Simulation summary

At the r2SCAN+rVV10 level, In$_{4}$GeS$_{8}$ (F-43m, No. 216) shows a net magnetization of 0.0 μ_B/atom. According to HSE06 hybrid DFT, MgHgSi$_{2}$P$_{4}$ (I-4, No. 82) has a net magnetization of 0.0 μ_B/atom. At the optB86b-vdW level, half-Heusler TiIrSb (F-43m, No. 216) shows a net magnetization of 0.0 μ_B/atom. At the r2SCAN meta-GGA level, MgSnAsP (I212121) shows a net magnetization of 0.0 μ_B/atom. According to r2SCAN+rVV10, CuGaSiP$_{2}$S (P3$_{1}$, No. 144) has a net magnetization of 0.0 μ_B/atom. According to r2SCAN meta-GGA, LiCaN (P2$_{1}$/c, No. 14) has a net magnetization of 0.0 μ_B/atom. According to r2SCAN meta-GGA, TiCrRe$_{2}$ (Fm-3m, No. 225) has a net magnetization of 0.0 μ_B/atom. At the GGA-PBEsol level, HfZn$_{2}$ (P6$_{3}$/mmc, No. 194) (remark: the magnetic order is undecided) shows a net magnetization of 0.0 μ_B/atom. According to r2SCAN+U, Ni$_{10}$Si$_{2}$AsO$_{16}$ (R-3m, No. 166) (remark: the magnetic order is undecided) has a net magnetization of 0.3 μ_B/atom. According to r2SCAN meta-GGA, LuB3O6 (Cc) has a net magnetization of 0.0 μ_B/atom. At the r2SCAN meta-GGA level, Ba$_{11}$InSb$_{3}$As$_{6}$ (Iba2, No. 45) shows a net magnetization of 0.0 μ_B/atom. According to r2SCAN+rVV10, Cs$_{2}$(NO$_{3}$)(N$_{3}$) (P2$_{1}$, No. 4) has a net magnetization of 0.0 μ_B/atom. At the r2SCAN meta-GGA level, BaNb4O6 (P4/mmm) shows a net magnetization of 0.0 μ_B/atom. At the r2SCAN+U level, LiNbO3-type MgTiO$_{3}$ shows a net magnetization of 0.0 μ_B/atom. At the r2SCAN meta-GGA level, SrAg$_{4}$Au (P-6m2, No. 187) shows a net magnetization of 0.0 μ_B/atom. At the r2SCAN meta-GGA level, Hf$_{5}$Zr$_{2}$N$_{2}$ (C2/m, No. 12) shows a net magnetization of 0.0 μ_B/atom. According to r2SCAN+rVV10, InRhS3 (R3c) has a net magnetization of 0.0 μ_B/atom. At the r2SCAN meta-GGA level, NaPd$_{3}$Tl$_{4}$Pb (P6/mmm, No. 191) shows a net magnetization of 0.0 μ_B/atom. According to r2SCAN meta-GGA, CdSiAs$_{2}$ (Pna2$_{1}$, No. 33) has a net magnetization of 0.0 μ_B/atom. According to r2SCANh, Mg$_{4}$Al$_{2}$Te$_{7}$ (C2, No. 5) has a net magnetization of 0.0 μ_B/atom. At the HSE06 hybrid DFT level, Al$_{2}$Rh$_{4}$O$_{9}$ (P321, No. 150) shows a net magnetization of 0.0 μ_B/atom. According to r2SCAN meta-GGA, AcCd$_{2}$ (Imma, No. 74) has a net magnetization of 0.0 μ_B/atom. According to r2SCAN meta-GGA, Sc$_{5}$HfTi$_{2}$N$_{8}$ (P2/m, No. 10) has a net magnetization of 0.0 μ_B/atom. At the r2SCAN+rVV10 level, Y3Te2Se2 (Cmmm) shows a net magnetization of 0.0 μ_B/atom.